{"formula": "SnNb2S4", "sg": "R-3m, no. 166", "xc": "r2SCAN", "r2SCAN logarithmically averaged phonon energy ħω_log [meV]": 15.2, "intrinsic London penetration depth [nm]": 81, "coherence length ξ of the defect-free superconductor calculated with the r2SCAN functional [nm]": 19, "relative width of the superconducting gap distribution on the Fermi surface (r2SCAN functional) [%]": 49, "r2SCAN product λ⟨ω²⟩ of EPC constant and mean square phonon frequency [meV²]": 492}
{"formula": "AuTlPb", "sg": "F-43m", "xc": "r2SCAN", "r2SCAN logarithmically averaged phonon energy ħω_log [meV]": 4.9, "λL (clean limit, r2SCAN) [nm]": 37, "coherence length ξ of the defect-free superconductor calculated with the r2SCAN functional [nm]": 363, "relative width of the superconducting gap distribution on the Fermi surface (r2SCAN functional) [%]": 11, "r2SCAN product λ⟨ω²⟩ of EPC constant and mean square phonon frequency [meV²]": 33}
{"formula": "Zr6OsPb2", "sg": "P-62m", "xc": "r2SCAN", "r2SCAN logarithmically averaged phonon energy ħω_log [meV]": 8.8, "λL (clean limit, r2SCAN) [nm]": 86, "coherence length ξ of the defect-free superconductor calculated with the r2SCAN functional [nm]": 21, "relative width of the superconducting gap distribution on the Fermi surface (r2SCAN functional) [%]": 44, "r2SCAN product λ⟨ω²⟩ of EPC constant and mean square phonon frequency [meV²]": 166}
{"formula": "Sr2NiCu", "sg": "P63/mmc, no. 194", "xc": "r2SCAN", "r2SCAN logarithmically averaged phonon energy ħω_log [meV]": 11.5, "product λ⟨ω²⟩ of EPC constant and mean square phonon frequency [meV²]": 35}
{"formula": "Li3MgSn4", "sg": "P4/mmm", "xc": "r2SCAN", "r2SCAN logarithmically averaged phonon energy ħω_log [meV]": 11.5, "λL (clean limit, r2SCAN) [nm]": 29, "coherence length ξ of the defect-free superconductor calculated with the r2SCAN functional [nm]": 1020, "relative width of the superconducting gap distribution on the Fermi surface (r2SCAN functional) [%]": 36, "r2SCAN product λ⟨ω²⟩ of EPC constant and mean square phonon frequency [meV²]": 126}
{"formula": "CaPdH", "sg": "P4/mmm, no. 123", "xc": "r2SCAN", "r2SCAN logarithmically averaged phonon energy ħω_log [meV]": 31.1, "λL (clean limit, r2SCAN) [nm]": 41, "coherence length ξ of the defect-free superconductor calculated with the r2SCAN functional [nm]": 3414, "r2SCAN product λ⟨ω²⟩ of EPC constant and mean square phonon frequency [meV²]": 1912}
{"formula": "CaGa", "sg": "Cmcm", "xc": "r2SCAN", "r2SCAN logarithmically averaged phonon energy ħω_log [meV]": 8.6, "λL (clean limit, r2SCAN) [nm]": 59, "coherence length ξ of the defect-free superconductor calculated with the r2SCAN functional [nm]": 559, "relative width of the superconducting gap distribution on the Fermi surface (r2SCAN functional) [%]": 135, "r2SCAN product λ⟨ω²⟩ of EPC constant and mean square phonon frequency [meV²]": 94}
{"formula": "MgIn2", "sg": "Cmmm, no. 65", "xc": "r2SCAN", "r2SCAN logarithmically averaged phonon energy ħω_log [meV]": 8.2, "λL (clean limit, r2SCAN) [nm]": 30, "coherence length ξ of the defect-free superconductor calculated with the r2SCAN functional [nm]": 755, "relative width of the superconducting gap distribution on the Fermi surface (r2SCAN functional) [%]": 36, "r2SCAN product λ⟨ω²⟩ of EPC constant and mean square phonon frequency [meV²]": 77}
{"formula": "Li3B2", "sg": "R-3m, no. 166", "xc": "r2SCAN", "r2SCAN logarithmically averaged phonon energy ħω_log [meV]": 41.5, "λL (clean limit, r2SCAN) [nm]": 48, "coherence length ξ of the defect-free superconductor calculated with the r2SCAN functional [nm]": 563, "relative width of the superconducting gap distribution on the Fermi surface (r2SCAN functional) [%]": 296, "r2SCAN product λ⟨ω²⟩ of EPC constant and mean square phonon frequency [meV²]": 1504}
{"formula": "Li2AgIn", "sg": "F-43m, no. 216", "xc": "r2SCAN", "r2SCAN logarithmically averaged phonon energy ħω_log [meV]": 12.1, "λL (clean limit, r2SCAN) [nm]": 31, "coherence length ξ of the defect-free superconductor calculated with the r2SCAN functional [nm]": 4668, "r2SCAN product λ⟨ω²⟩ of EPC constant and mean square phonon frequency [meV²]": 173, "superconducting thermodynamic critical field Bc at T = 0 K [mT]": 2}
{"formula": "YRuH3", "sg": "Cmcm, no. 63", "xc": "r2SCAN", "r2SCAN logarithmically averaged phonon energy ħω_log [meV]": 13.8, "λL (clean limit, r2SCAN) [nm]": 77, "coherence length ξ of the defect-free superconductor calculated with the r2SCAN functional [nm]": 139, "relative width of the superconducting gap distribution on the Fermi surface (r2SCAN functional) [%]": 207, "r2SCAN product λ⟨ω²⟩ of EPC constant and mean square phonon frequency [meV²]": 1289}
{"formula": "RaSr3", "sg": "Pm-3m, no. 221", "xc": "r2SCAN", "r2SCAN logarithmically averaged phonon energy ħω_log [meV]": 4.6, "r2SCAN product λ⟨ω²⟩ of EPC constant and mean square phonon frequency [meV²]": 5}
{"formula": "ZrTcSb", "sg": "I4/mmm", "xc": "r2SCAN", "r2SCAN logarithmically averaged phonon energy ħω_log [meV]": 16.8, "intrinsic London penetration depth [nm]": 69, "coherence length ξ of the defect-free superconductor calculated with the r2SCAN functional [nm]": 87, "relative width of the superconducting gap distribution on the Fermi surface (r2SCAN functional) [%]": 51, "r2SCAN product λ⟨ω²⟩ of EPC constant and mean square phonon frequency [meV²]": 226}
{"formula": "Li5InB4", "sg": "P2/m", "xc": "r2SCAN", "r2SCAN logarithmically averaged phonon energy ħω_log [meV]": 32.6, "λL (clean limit, r2SCAN) [nm]": 49, "coherence length ξ of the defect-free superconductor calculated with the r2SCAN functional [nm]": 260, "relative width of the superconducting gap distribution on the Fermi surface (r2SCAN functional) [%]": 254, "r2SCAN product λ⟨ω²⟩ of EPC constant and mean square phonon frequency [meV²]": 1708, "superconducting thermodynamic critical field Bc at T = 0 K [mT]": 20}
{"formula": "Tl3Se2", "sg": "R-3m", "xc": "r2SCAN", "r2SCAN logarithmically averaged phonon energy ħω_log [meV]": 6.0, "λL (clean limit, r2SCAN) [nm]": 74, "coherence length ξ of the defect-free superconductor calculated with the r2SCAN functional [nm]": 177, "relative width of the superconducting gap distribution on the Fermi surface (r2SCAN functional) [%]": 54, "r2SCAN product λ⟨ω²⟩ of EPC constant and mean square phonon frequency [meV²]": 53}
{"formula": "Hf3MoTc2Ge3", "sg": "Amm2, no. 38", "xc": "r2SCAN", "r2SCAN logarithmically averaged phonon energy ħω_log [meV]": 15.2, "λL (clean limit, r2SCAN) [nm]": 106, "coherence length ξ of the defect-free superconductor calculated with the r2SCAN functional [nm]": 471, "r2SCAN product λ⟨ω²⟩ of EPC constant and mean square phonon frequency [meV²]": 139}